Simulation summary

Calculations on ordered Zr₀.₅Ti₀.₅WSi₂ (Pm, no. 6) (+3% shear strain between [010] and [001]) with PBEsol yield an avg. NN distance rNN of 2.505 Å, a shortest Zr nearest-neighbour distance of 2.562 Å and a distance from Zr to its farthest first-shell neighbor of 2.741 Å. Calculations on TiCoZn₂ (P4/mmm, no. 123) with SevenNet-0 (machine-learned potential) yield a VRH shear modulus G of 46.34 GPa, an aggregate Young's modulus Y (VRH) of 125.4 GPa, a second-order elastic constant C11 of 165.6 GPa, a second-order elastic constant C12 of 127.6 GPa, a second-order elastic constant C13 of 133.5 GPa and a second-order elastic constant C33 of 163.6 GPa.